Calculated properties

hexagonal scandium nickel boride Sc<sub>3</sub>Ni<sub>7</sub>B<sub>2</sub> (space group P6<sub>3</sub>/mmc); r²SCAN; volume 11.9 Å^3/atom